First-principles data

Formula	Space group	System	Theory	Remark	Result
reaction H2* + F* → HF* + H* on Al-terminated D023-ZrAl3(110)	-	-	optB88-vdW//rev-vdW-DF2	the same calculation in rev-vdW-DF2 missed its lab check; no saddle was found on the path	activation energy along the proposed path, from separately adsorbed reactants 1.63 eV
zinc-blende GaP	F-43m	Ir on Ga's site, charge +2, atom: Ga with 4 P at 2.35 to 2.43 Å, 3.9 Å from the defect	HSE06 ΔSCF on r2SCAN geometries	such values missed their lab check, which had only other elements; one k-point can split like atoms by about 0.3 eV	change in gallium 2p binding energy from its perfect-crystal value 0.52 eV
reaction Ru(CH3C(O)CHC(CH2)O)(acac)(CO)2* → Ru(acac)(CO)2* + CH3C(O)CHC(CH2)O* on Al/Ru-terminated RuAl(110)	-	acac: acetylacetonate	optB88-vdW//rev-vdW-DF2	this method puts whole depositions too far uphill	energy of reaction with all species adsorbed separately -0.58 eV
OH* → H* + O* step on Si-terminated Mo₃Si(110) carrying a preadsorbed oxygen density of 11.8 per nm²	-	A = 1.35 nm²	optB88-vdW//rev-vdW-DF2	the same calculation in rev-vdW-DF2 missed its lab check on clean surfaces' barriers; the layer has a lower arrangement that the search missed; the surface itself rearranges; the layer rearranges into a higher form than its reference, and a lower one may exist	change in transition-state energy from the clean surface, with both energies relative to the gas -0.18 eV